1. tetragonal AsIrLa (I4$_1$md): r2SCAN meta-GGA unit cell dimension a 4.220 Å, lattice parameter c 14.94 Å, mass density 10.14 g/cm^3, mean NN distance 2.710 Å, mean nearest-neighbour (NN) distance of lanthanum for a coordination number of 12 3.243 Å